Simulation summary

Formula  Space group  Case  Functional  Remark  Surface energy [J/m2]  measured
WC-type NbN(30-31) surface  P-6m2  -  r2SCAN  -  2.93  -
Bi17In6SbO36(101) surface  P1  -  r2SCAN  -  0.44  -
CdZnSi2As4  I-4  (101) surface  r2SCAN+rVV10  -  0.86  -
Zr3Zn3C(110) surface  Fd-3m  -  r2SCAN  -  1.98  -
Sr3Pt2Zn3  Cmcm  (010) surface  r2SCAN  -  0.47  -
CoSn(10-10) surface  P63/mmc  -  r2SCAN  -  1.27  -
LiPd3(110) surface  Pm-3m  -  r2SCAN  -  1.52  -
Ta2Pt3S8(110) surface  Pbam  -  r2SCAN+rVV10  -  0.36  -
YMgZn(10-12) surface  P-62m  -  r2SCAN  -  1.23  -
Mn3Fe13  Amm2  (120) surface  r2SCAN  -  2.23  -
Ba2PtTe  Fm-3m  (110) surface  r2SCAN  -  0.39  -
SrLaNi8B2(20-21) surface  P6/mmm  no spin  PBEsol  -  1.89  -
Cu2SnSe2S(010) surface  Cc  -  r2SCAN  -  0.39  -
Cu2Ga2SeS3(110) surface  C2  -  r2SCAN  -  0.53  -
PbMg7Sb8F40(01-1) surface  P1  -  r2SCAN  -  0.43  -
LaNi3B(012) surface  Imma  no spin  r2SCAN+rVV10  -  1.90  -
AgHg2InS4(010) surface  Cm  -  r2SCAN  perhaps lowered by a distortion  0.26  -
Zr2TlN MAX phase(0001) surface  -  -  r2SCAN  -  1.71  -
Sr4IrZn3  Pm  (001) surface  r2SCAN  -  0.60  -
zinc blende GaAs(110) surface  F-43m  -  r2SCAN  -  0.72  surface energy 0.86 J/m² (zinc-blende, (110) face)
BiZrO4(012) surface  P2/c  -  r2SCAN  perhaps lowered by a distortion  0.73  -
Sc6S5(10-1) surface  C2/m  -  r2SCAN+rVV10  -  0.87  -
HfTiN2  C2/m  (101) surface  r2SCAN  -  1.62  -
BaPbTi2O6(102) surface  Amm2  -  r2SCAN  -  1.07  -
Sm5TlGa2(102) surface  I4/mcm  -  r2SCAN  -  1.03  -
Y5Ga3(11-22) surface  P63/mcm  -  r2SCAN  -  1.08  -
Li2BaSiSe4(211) surface  I-42m  -  r2SCAN  -  0.49  -
Fe3Pd5(110) surface  Cmmm  -  r2SCAN  -  1.83  -
MnMoN2  Pbcm  (001) surface  r2SCAN  -  1.78  -
Y2ThIr(021) surface  Pnma  -  r2SCAN  -  1.14  -
U8PtSb8Te7  I4mm  (001) surface  r2SCAN+rVV10  -  0.60  -
Sc2GaP(131) surface  Cmcm  -  r2SCAN  -  1.25  -